Calculations on CuCsAs in No. 12 with vdW-DF3-opt2 yield a theoretical band gap of 0.0 eV. With r2SCAN meta-GGA, we obtain for Ni$_{2}$Co$_{6}$Fe in No. 71 (remark: doubtful: two programs disagree under PBEsol) a formation energy of 0.0 eV/atom. Calculations on β-oxygen (O) ((0001) biaxial strain, ε = -2%) with SevenNet-0+D3(BJ) (machine-learned potential) (remark: doubtful: it relaxed to a cell whose proportions differ from the given one's by over 8%) yield an energy relative to the unstrained cell of 1.350 meV/atom and a mean in-plane stress, positive in tension of -0.564 GPa. With MACE-MPA-0 (machine-learned potential), we obtain for Ni$_{2}$Mg$_{2}$Si$_{3}$ in No. 12 (at 8 GPa) a volume of 13 Å³/atom. With r2SCAN+D3(BJ), we obtain for Se$_{2}$S in No. 5 a volume of 26 Å³/atom. With GAM, we obtain for MoCuF$_{6}$ in No. 148 a density of states within about 0.2 eV of the Fermi level of 0.812 states/eV per atom, a spin polarisation near the Fermi level of 100 % and a largest spin moment on one atom of 1.228 μB. Calculations on CaC2-III in C2/m with PBEsol+D3 (remark: doubtful: it includes the strain energy of another functional's geometry) yield an energy relative to the I4/mmm structure of -3.68 meV/atom. With MACE-MPA-0 (machine-learned potential), we obtain for Ni$_{2}$Ge in No. 189 (remark: doubtful: it relaxed to a cell whose proportions differ from the given one's by over 8%) a shear modulus (Hill average) of 63.09 GPa, a Young's modulus (Hill average) of 168.9 GPa, an elastic constant C11 of 274.4 GPa, an elastic constant C12 of 147.0 GPa, an elastic constant C13 of 144.1 GPa and an elastic constant C33 of 188.8 GPa. With PET-OMat-S (machine-learned potential), we obtain for zinc-blende AlAs (ε$_{biax}$ = -3% in the (001) plane, all other strains zero) an energy relative to the unstrained cell of 21.63 meV/atom and a mean in-plane stress, positive in tension of -5.192 GPa. Calculations on PdRhO$_{2}$ in No. 166 (under uniaxial strain of -1.6% in the [0001] direction) with PBEsol+DMFT yield a largest lasting moment of a d shell in the paramagnet of 0.085 μB, a largest instantaneous moment of a d shell of 1.036 μB and a mass enhancement of the quasiparticles of 1.267. With HSE06 hybrid DFT, we obtain for Ta15Co in Cmmm (remark: doubtful: it includes the strain energy of another functional's geometry) a formation energy of 0.1 eV/atom. Calculations on AlMn in No. 221 (+1.5% [111] uniaxial strain, lateral dimensions fixed) with CHGNet 0.3.0 (machine-learned potential) yield an energy relative to the unstrained cell of 1.606 meV/atom and a uniaxial stress, positive in tension of 2.280 GPa. Calculations on Au$_{3}$Co$_{2}$Ti$_{3}$ in No. 189 with r2SCAN meta-GGA yield a density of states within about 0.2 eV of the Fermi level of 0.693 states/eV per atom. Calculations on Al$_{2}$AuS$_{3}$I in No. 8 with r2SCAN meta-GGA yield a mean electron effective mass of 0.24 m_e. Calculations on LaPd4Zn in Cmmm with SevenNet-0 (machine-learned potential) yield a shear modulus (Hill average) of 28.66 GPa, a Young's modulus (Hill average) of 79.45 GPa, a Poisson's ratio (Hill average) of 0.386, a longitudinal speed of sound in a polycrystal of 4.060 km/s, a transverse speed of sound in a polycrystal of 1.748 km/s and an elastic Debye temperature of 222.0 K. Calculations on HgZn$_{3}$MnZr in No. 160 (under uniaxial strain of +2.4% in the [0001] direction) with MVS yield a net magnetic moment of 0.3 μB/atom.